Computed values

DD-r2SCAN run on 4H-SiC, P atom occupying a C lattice site complexed with a P atom occupying a Si lattice site, global-minimum configuration found for each charge state (remark: the pair may not be bound; not checked against measurements) finished: relaxation volume in charge state +2 with the Fermi level at the valence band maximum = 9.4 Å^3, relaxation volume of the defect with charge +2, electron chemical potential at the CBM = 10.4 Å^3, dE_f/dε_∥ ((001) biaxial strain, tension positive, charge state +2, EF = E_VBM) = -320 meV/%, strain derivative of the defect formation energy for uniaxial stress along [100] (tensile strain positive), charge state +2, EF at the VBM, minimum over defect orientations = -130 meV/%, max ∂E_form/∂ε for [100] uniaxial stress, tension positive, maximum taken over orientations, charge state q = +2, εF = VBM = -123 meV/%